rev-vdW-DF2 gives La2Pt2Si3Ge in Amm2 a N(E) within ~0.4 eV of EF of 0.368 states/eV per atom.